Calculated properties

LAK with a full core hole on r²SCAN geometries predicts that an O atom (neighbours Ga at 1.80 Å (which has 4 O), Ga at 1.86 Å (4 O), Ga at 2.27 Å (4 O); 2.59 Å from the defect) at an O vacancy (charge 0; the missing O was bonded to 2 In and 1 Ga; nearest metals Ga at 1.4 Å, In at 2.0 Å, In at 2.0 Å, Ga at 3.1 Å and Zn at 3.1 Å) in low-density amorphous structure of InGaZnO4 at 4.75 grams per cubic centimetre (1 eV line broadening, absolute energy scale set by the measured peak of ZnO) (remark: not checked against measurements; a learned potential made the glass) has an O K-edge XAS peak cross-section (1st of 2 peaks) of 0.91 Mb and an O K-edge XAS peak cross-section (peak 2 of 2) of 0.86 Mb.